Computed values

r²SCAN predicts that trigonal intermetallic ZrNi3Zn2 (P-3m1, trigonal) has a volume per atom of 13.1 A^3/atom.

HSE06 gives trigonal thallium platinum tin sulfide (Tl2Pt3SnS6) (P-3m1, trigonal) a calculated energy band gap of 1.79 eV.